Calculated properties

Q: What does HSE06 give for hexagonal Ca5P3H (P6_3/mcm)?
A: The ε_∞ is 7.48, the optical refractive index is 2.73, the double refraction is 0.121, the optical reflectivity at photon energies below E_g is 0.216 and the electronic polarizability α_e is 31.5 Å³ per formula unit.